{"formula": "ferroelectric LiTaO3", "case": "Be incorporated on the Ta sublattice (BeTa)", "xc": "r2SCAN with HSE06 band edges", "remark": "the carriers may be the host's own; a charge may not be stable; the host's gap is unsure; the carriers probably lie mostly on the host's atoms", "transition level above valence band (+3/+2) [eV]": 0.53, "transition level below conduction band (+3/+2) [eV]": 4.91}